DFT results

V6NiPt in Pm-3 by r²SCAN => states at Fermi level with spin-orbit coupling 1.09 per eV per atom, cohesive energy with spin-orbit coupling 5.02 eV/atom
tetragonal ZnPdCa2 in P4/mmm, tetragonal by r²SCAN => states at the Fermi level per eV per atom of its element (Ca 3d) 0.65, states at the Fermi level per eV per atom of its element (Pd 4d) 0.098, states at the Fermi level per eV per atom of its element (Zn 3d) 0.006